monoclinic strontium cobalt tantalum oxide SrCoTaO5 [C2/c] / r²SCAN+U / size of the spin moment per cobalt atom with spin-orbit interaction included: 2.85 Bohr magnetons
rhombohedral calcium plutonium oxide Ca3PuO6 [R-3] / r²SCAN+U / size of the spin moment per plutonium atom with spin-orbit interaction included: 1.96 Bohr magnetons / total spin magnetic moment with spin-orbit coupling: 1.91 μB per formula unit
triclinic MnO6SbZn2 [P1] / r²SCAN+U / size of the spin moment per manganese atom with spin-orbit interaction included: 3.35 Bohr magnetons
monoclinic thallium plutonium chloride Tl3PuCl6 [P2_1/c] / r²SCAN+U / size of the spin moment per plutonium atom with spin-orbit interaction included: 4.55 Bohr magnetons / total spin magnetic moment with spin-orbit coupling: 4.85 μB per formula unit